Computed values

Within r²SCAN, Ba2Au3Ga4Bi intermetallic in P-4m2 is found to have an unscreened Drude ħω_p of 3.38 eV, a lowest unscreened intraband plasma energy over electric-field directions of 1.87 eV, a lowest-energy plasmon of 11.25 eV, a negative of the ratio of the real to the imaginary part of the permittivity at 633 nm of 0.19, a solar absorptance α_s (opaque) of 38 % and a luminous transmittance T_lum for a 10 nm thin film of 25 %.

ScZrNi2Sb2 in I-42d was studied in r²SCAN, where its unscreened Drude ħω_p equals 3.49 eV, its lowest unscreened intraband plasma energy over electric-field directions equals 3.27 eV, its lowest-energy plasmon equals 0.88 eV, its energy width of the transparent range above the plasmon equals 0.00 eV, its solar absorptance α_s (opaque) equals 58 % and its luminous transmittance T_lum for a 10 nm thin film equals 26 %.

Within r²SCAN, PdAsS in Pmn21 is found to have an unscreened Drude ħω_p of 4.01 eV, a lowest unscreened intraband plasma energy over electric-field directions of 3.67 eV, a lowest-energy plasmon of 19.44 eV, a solar absorptance α_s (opaque) of 51 %, a luminous transmittance T_lum for a 10 nm thin film of 28 % and an energy width ΔE of the hyperbolic window of 0.00 eV.

NdRu2P2 (neodymium ruthenium phosphide) in I4/mmm was studied in r²SCAN, where its unscreened Drude ħω_p equals 4.73 eV, its lowest unscreened intraband plasma energy over electric-field directions equals 3.99 eV, its lowest-energy plasmon equals 19.47 eV, its solar absorptance α_s (opaque) equals 49 %, its luminous transmittance T_lum for a 10 nm thin film equals 32 % and its energy width ΔE of the hyperbolic window equals 0.00 eV.

Within r2SCAN+rVV10, Ge3Te4 in C2/m is found to have an unscreened Drude ħω_p of 3.52 eV, a lowest unscreened intraband plasma energy over electric-field directions of 3.34 eV, a lowest-energy plasmon of 16.72 eV, a solar absorptance α_s (opaque) of 48 %, a luminous transmittance T_lum for a 10 nm thin film of 17 % and an energy width ΔE of the hyperbolic window of 0.00 eV.

LaRh2GaP in P4/nmm was studied in r²SCAN, where its unscreened Drude ħω_p equals 4.08 eV, its lowest unscreened intraband plasma energy over electric-field directions equals 3.75 eV, its lowest-energy plasmon equals 14.54 eV, its solar absorptance α_s (opaque) equals 45 %, its luminous transmittance T_lum for a 10 nm thin film equals 34 % and its energy width ΔE of the hyperbolic window equals 0.00 eV.

Mg2PdSn in P63/mmc was studied in r²SCAN, where its unscreened Drude ħω_p equals 4.74 eV, its lowest unscreened intraband plasma energy over electric-field directions equals 2.81 eV, its lowest-energy plasmon equals 13.28 eV, its negative of the ratio of the real to the imaginary part of the permittivity at 633 nm equals 0.07, its solar absorptance α_s (opaque) equals 41 % and its luminous transmittance T_lum for a 10 nm thin film equals 20 %.

Ba2Pd2Au intermetallic in C2/m was studied in r²SCAN, where its unscreened Drude ħω_p equals 2.29 eV, its lowest unscreened intraband plasma energy over electric-field directions equals 1.72 eV, its lowest-energy plasmon equals 20.24 eV, its solar absorptance α_s (opaque) equals 55 %, its luminous transmittance T_lum for a 10 nm thin film equals 38 % and its energy width ΔE of the hyperbolic window equals 0.00 eV.

V11Ir intermetallic in Immm was studied in r²SCAN, where its unscreened Drude ħω_p equals 5.70 eV, its lowest unscreened intraband plasma energy over electric-field directions equals 5.17 eV, its lowest-energy plasmon equals 10.67 eV, its solar absorptance α_s (opaque) equals 36 %, its luminous transmittance T_lum for a 10 nm thin film equals 17 % and its energy width ΔE of the hyperbolic window equals 0.00 eV.

Within r²SCAN, La3CoGa intermetallic in C2/m is found to have an unscreened Drude ħω_p of 2.27 eV, a lowest unscreened intraband plasma energy over electric-field directions of 1.97 eV, a lowest-energy plasmon of 11.98 eV, a negative of the ratio of the real to the imaginary part of the permittivity at 633 nm of 0.04, a solar absorptance α_s (opaque) of 40 % and a luminous transmittance T_lum for a 10 nm thin film of 20 %.

La2Ni4GeP3 in P-4m2 was studied in r²SCAN, where its unscreened Drude ħω_p equals 3.74 eV, its lowest unscreened intraband plasma energy over electric-field directions equals 2.74 eV, its lowest-energy plasmon equals 16.18 eV, its solar absorptance α_s (opaque) equals 48 %, its luminous transmittance T_lum for a 10 nm thin film equals 32 % and its energy width ΔE of the hyperbolic window equals 0.00 eV.

CaTiVIr2 intermetallic in I-4m2 was studied in r²SCAN, where its unscreened Drude ħω_p equals 3.21 eV, its lowest-energy plasmon equals 12.61 eV, its solar absorptance α_s (opaque) equals 50 %, its luminous transmittance T_lum for a 10 nm thin film equals 30 %, its energy width ΔE of the hyperbolic window equals 0.00 eV and its interband ε_2 averaged over 800–2500 nm equals 30.

Within r²SCAN, Y2Pd7Al12 in P-6 is found to have an unscreened Drude ħω_p of 3.50 eV, a lowest unscreened intraband plasma energy over electric-field directions of 2.11 eV, a lowest-energy plasmon of 15.99 eV, a negative of the ratio of the real to the imaginary part of the permittivity at 633 nm of 0.11, a solar absorptance α_s (opaque) of 41 % and a luminous transmittance T_lum for a 10 nm thin film of 26 %.

Within r²SCAN, MgRh2Ga2 intermetallic in P4/mbm is found to have an unscreened Drude ħω_p of 5.09 eV, a lowest unscreened intraband plasma energy over electric-field directions of 4.59 eV, a lowest-energy plasmon of 16.34 eV, a negative of the ratio of the real to the imaginary part of the permittivity at 633 nm of 0.24, a solar absorptance α_s (opaque) of 43 % and a luminous transmittance T_lum for a 10 nm thin film of 34 %.

Ta4C2AsP in P-6m2 was studied in r²SCAN, where its unscreened Drude ħω_p equals 5.44 eV, its lowest unscreened intraband plasma energy over electric-field directions equals 5.36 eV, its lowest-energy plasmon equals 22.45 eV, its solar absorptance α_s (opaque) equals 42 %, its luminous transmittance T_lum for a 10 nm thin film equals 24 % and its energy width ΔE of the hyperbolic window equals 0.00 eV.

MgHfAgIn intermetallic in P4mm was studied in r²SCAN, where its unscreened Drude ħω_p equals 4.64 eV, its lowest unscreened intraband plasma energy over electric-field directions equals 4.50 eV, its lowest-energy plasmon equals 11.72 eV, its negative of the ratio of the real to the imaginary part of the permittivity at 633 nm equals 0.01, its solar absorptance α_s (opaque) equals 40 % and its luminous transmittance T_lum for a 10 nm thin film equals 20 %.

Ca3Rh8In intermetallic in R3m was studied in r²SCAN, where its unscreened Drude ħω_p equals 4.19 eV, its lowest unscreened intraband plasma energy over electric-field directions equals 3.99 eV, its lowest-energy plasmon equals 10.03 eV, its negative of the ratio of the real to the imaginary part of the permittivity at 633 nm equals 0.61, its solar absorptance α_s (opaque) equals 30 % and its luminous transmittance T_lum for a 10 nm thin film equals 21 %.

La2Zn3Ge6 in Cmcm was studied in r²SCAN, where its unscreened Drude ħω_p equals 2.48 eV, its lowest unscreened intraband plasma energy over electric-field directions equals 1.37 eV, its lowest-energy plasmon equals 14.63 eV, its solar absorptance α_s (opaque) equals 45 %, its luminous transmittance T_lum for a 10 nm thin film equals 14 % and its energy width ΔE of the hyperbolic window equals 0.00 eV.

V2MnNiIr2Al2 in P-4m2 was studied in r²SCAN, where its unscreened Drude ħω_p equals 3.82 eV, its lowest unscreened intraband plasma energy over electric-field directions equals 3.34 eV, its lowest-energy plasmon equals 19.76 eV, its solar absorptance α_s (opaque) equals 44 %, its luminous transmittance T_lum for a 10 nm thin film equals 22 % and its energy width ΔE of the hyperbolic window equals 0.00 eV.

K9O2Br3F in P-3m1 was studied in r2SCAN+rVV10, where its unscreened Drude ħω_p equals 1.99 eV, its lowest unscreened intraband plasma energy over electric-field directions equals 1.76 eV, its lowest-energy plasmon equals 1.19 eV, its interband threshold energy E_ib equals 1.48 eV, its energy width of the transparent range above the plasmon equals 0.29 eV and its solar absorptance α_s (opaque) equals 79 %.

YbCdPb intermetallic in P-62m was studied in r²SCAN, where its unscreened Drude ħω_p equals 1.79 eV, its lowest unscreened intraband plasma energy over electric-field directions equals 1.72 eV, its lowest-energy plasmon equals 11.41 eV, its solar absorptance α_s (opaque) equals 42 %, its luminous transmittance T_lum for a 10 nm thin film equals 15 % and its energy width ΔE of the hyperbolic window equals 0.00 eV.

Within r²SCAN, ScMgPdIn intermetallic in F-43m is found to have an unscreened Drude ħω_p of 5.44 eV, a lowest-energy plasmon of 12.33 eV, a negative of the ratio of the real to the imaginary part of the permittivity at 633 nm of 0.56, a solar absorptance α_s (opaque) of 40 %, a luminous transmittance T_lum for a 10 nm thin film of 53 % and an interband ε_2 averaged over 800–2500 nm of 29.

Sr3Pt2Ge4 (strontium platinum germanide) in C2/m was studied in r²SCAN, where its unscreened Drude ħω_p equals 3.69 eV, its lowest unscreened intraband plasma energy over electric-field directions equals 1.10 eV, its lowest-energy plasmon equals 13.19 eV, its solar absorptance α_s (opaque) equals 52 %, its luminous transmittance T_lum for a 10 nm thin film equals 35 % and its energy width ΔE of the hyperbolic window equals 0.67 eV.

Bi2AsSe in R-3m was studied in r2SCAN+rVV10, where its unscreened Drude ħω_p equals 7.24 eV, its lowest unscreened intraband plasma energy over electric-field directions equals 6.24 eV, its lowest-energy plasmon equals 6.97 eV, its negative of the ratio of the real to the imaginary part of the permittivity at 633 nm equals 1.0, its solar absorptance α_s (opaque) equals 21 % and its luminous transmittance T_lum for a 10 nm thin film equals 10 %.